Q: What does DFT-HSE06 give for PbRb₂Ge₂Se₄ in C2/m?
A: The formation energy is -0.69 eV/atom.

Task: estimate the DFT-r2SCAN result for a substitutional Sn impurity at the Al site in Al₂CuRh₃ in P4/mmm (1 out of 8).
Answer: DOS near EF (about ±0.4 eV) 0.481 states/eV per atom

Task: estimate the DFT-r2SCAN result for a substitutional vanadium impurity at the Hf site in WNb₃HfC₅ in R3m (1 out of 4) (remark: doubtful: the cells may differ in a second way, such as a distortion that only some of them made, so their differences needn't come from the stated change).
Answer: DOS near EF (about ±0.4 eV) 0.351 states/eV per atom

Q: What does DFT-PBEsol give for the (111) surface of Cs2TcBr6 in Fm-3m (12.1 Å film)?
A: The electron work function is 4.99 eV.

Task: estimate the r2SCAN+rVV10 result for a substitutional C impurity at the N site in MnN₄H₈Cl₂ in C2/m (1 out of 12).
Answer: total magnetization of the cell 14 Bohr magnetons and largest single-site spin moment (m_max) 4.420 Bohr magnetons

Task: estimate the DFT-PBEsol result for a substitutional P impurity at the C site (site 2 of 2) in AlTa₄C₃ MAX phase (dopant: P, 4.17%).
Answer: DOS near EF (about ±0.4 eV) 0.325 states/eV per atom

Q: What does DFT-r2SCAN give for MgCd2Te3 in Cm?
A: The computed largest eigenvalue gap in the neighborhood of the Fermi level is 1.703 eV and the computed occupied-unoccupied gap is 1.703 eV.

Q: What does DFT-PBEsol give for SrCaMg4O6 in C2/m?
A: The average electron effective mass is 0.38 mₑ.

Q: What does SCAN give for a neutral Mo vacancy in MoCr4Ir in F-43m (24-atom cell, from the pure elements) (remark: doubtful: it includes the strain energy of another functional's geometry)?
A: The formation energy E_f is 3.66 eV.

Task: estimate the DFT-r2SCAN result for the (10-10) surface of HfNb2C3 in P-3m1 (5.5 Å film).
Answer: average nearest-neighbor distance ⟨dNN⟩ 2.034 Å, film thickness (nucleus to nucleus) 4.283 Å and minimum nearest-neighbour distance 1.958 Å

Q: What does DFT-HSE06 give for a neutral Ta vacancy in NbTaTi in P3m1 (calculated in a cell of 27 atoms)?
A: The DOS near EF (about ±0.4 eV) is 1.042 states/eV per atom.

Task: estimate the mBEEF result for a substitutional Ge impurity at the In site in AlIn₂Sc₃ in P4/mmm (1 out of 8) (remark: doubtful: it includes the strain energy of another functional's geometry).
Answer: energy of substitution 0.15 eV

Task: estimate the DFT-HSE06 result for NbW2Rh3Al6 in Cmmm.
Answer: formation energy -0.66 eV/atom

Task: estimate the DFT-r2SCAN result for the (110) surface of InCo₂Ta in Fm-3m (6.4 Å thick).
Answer: electron work function 4.62 eV

Q: What does PET-OMat-S (machine-learned potential) give for a neutral Ga-on-As antisite (site 3 of 4) in Ga3B5N4As4 in Cm (32-atom cell, from the pure elements)?
A: The formation energy E_f is 0.73 eV.

Task: estimate the TPSS result for AlPtO₄ in Pmmm.
Answer: DOS near EF (about ±0.4 eV) 0.516 states/eV per atom

Q: What does DFT-HSE06 give for the (10-10) surface of beta-ThNa₂F₆ (5.2 Å thick)?
A: The VBM depth below vacuum is 9.07 eV.

Task: estimate the DFT-HSE06 result for the (10-10) surface of CrTl₂NaCl₆ in P-3m1 (6.0 Å thick).
Answer: average nearest-neighbor distance ⟨dNN⟩ 2.568 Å, film thickness (nucleus to nucleus) 3.791 Å and minimum nearest-neighbour distance 2.346 Å

Q: What does r2SCAN+D3(BJ) give for a 2D sheet of NiO₂ in P6₃mc (1-layer-thick film)?
A: The average electron effective mass is 0.99 mₑ.

Q: What does DFT-HSE06 give for a neutral V vacancy (site 3 of 7) in V13Mo3 in Amm2 (32-atom cell)?
A: The DOS near EF (about ±0.4 eV) is 0.989 states/eV per atom.

Q: What does AM05 give for the (10-10) surface of BiMg₅ in P-62m (4.8 Å thick) (remark: doubtful)?
A: The DOS near EF (about ±0.2 eV) is 0.772 states/eV per atom.

Q: What does DFT-r2SCAN give for the (001) surface of SnAuPt₄ in P2₁/m (13.8 Å thick)?
A: The electron work function is 5.10 eV.

Q: What does DFT-r2SCAN give for the (001) surface of MgPd2As in Pnma (14.0 Å film)?
A: The electron work function is 4.52 eV.

Q: What does r2SCAN+SOC give for Si substituting for As (site 2 of 4) in Ga3Al4N3As4 in Imm2 (12.5% Si)?
A: The DOS near EF (about ±0.4 eV) is 0.113 states/eV per atom.